DFT results

the reactant complex of the gas-phase abstraction Pt(CH3)2(cod) + H → Pt(cyclo[CH2CH2CHCHCH2CHCHCH])(CH3)2 + H2, doublet; cod: 1,5-cyclooctadiene by ωB97X-D3(BJ) → scissile C–H bond distance 1.10 Å, MBO(C–H) for the bond broken during the reaction 0.94, H–H distance (bond formed in the reaction) 2.72 Å, MBO(H–H) for the bond made in the reaction 0.00
monoclinic HfO2 (P21/c), interstitial Cu, net spin 1 μB at charge +2 and 0 μB at charge +1 by DD-r²SCAN (remark: one vibration describes it poorly; other motions may carry the capture; the host also self-traps holes; such barriers missed their lab check, and real ones can be far lower) → Marcus barrier for hole capture in charge state +1 0.24 eV